First-principles data

At the derived from the RPA on formation and cohesion (on r²SCAN's orbitals) level, NbCoAs [Pnma] shows a heat released on formation per unit weight in the random phase approximation of 0.694 kJ/g.